DFT results

DD-RSH-CAM run on hafnium zirconate (HfZrO4) (space group P21), beryllium substituting for hafnium (Be(Hf)), ordered alloy (remark: this charge state isn't settled) finished: distance from the Be atom to its nearest neighbour, O (charge +4) = 1.58 Å, displacement of the Be atom from the lattice site (charge +4) = 0.86 Å, distance from the Be atom to its nearest neighbour, O (charge +2) = 1.68 Å, displacement of the Be atom from the lattice site (charge +2) = 0.76 Å, distance from the Be atom to its nearest neighbour, O (charge +1) = 1.58 Å, displacement of the Be atom from the lattice site (charge +1) = 1.01 Å